Computed values

In4Sb3As (P-43m); PBE+D3(BJ); formation energy -0.07 eV/atom
AuCuIn₂ (P3̄m1); r²SCAN; formation energy -0.16 eV/atom
ordered CdSe₀.₇₅S₀.₂₅ (P4̄3m); MS2 (remark: doubtful: it includes the strain energy of another functional's geometry); formation energy -0.58 eV/atom
Ba₂MgWS₆ (Fm3̄m); AM05; formation energy -1.17 eV/atom
TaIrCo₂ (P4/mmm); r²SCAN (remark: doubtful: it includes the strain energy of another functional's geometry); formation energy -0.31 eV/atom
CaC2-I (I4/mmm); PBEsol; formation energy 0.07 eV/atom [expt.: formation enthalpy -59.8 kJ/mol (C11, 298 K)]
ordered Ga₀.₇₅Al₀.₂₅P (P4̄m2); r²SCAN; formation energy -0.58 eV/atom
Mg2FeBr6 (Fm-3m); SevenNet-0 (machine-learned potential); formation energy -0.73 eV/atom